DFT results

Calculations on Al0.67Sc0.33N, layered hexagonal, buckling suppressed by constraint, cation-site dopants Ca (8.33%) and Hf (8.33%) (stress-free, Al24Sc16Hf4Ca4N48 SQS supercell, one configuration) with r²SCAN+rVV10 yield an effective coordination number around Ca of 4.9, an average length of bonds to Ca of 2.281 Å, an effective coordination number around N of 4.4 and an average length of bonds to N of 2.053 Å.
With r²SCAN+rVV10, we obtain for a coherent, periodic (001) multilayer of perovskite-phase BaTiO3 and CaTiO3 (1 and 1 cation planes in turn, stress-free, space group Pmm2) (remark: not checked against measurements) an effective number of nearest neighbors around Ca of 8.7, a maximum calcium offset with respect to its site in the ideal structure of 0.41 Å, a mean Ti–X distance (X = bonded atom) of 1.930 Å, a smallest nearest-neighbor distance around Ti of 1.816 Å, an effective number of nearest neighbors around Ti of 5.3 and a maximum titanium offset with respect to its site in the ideal structure of 0.21 Å.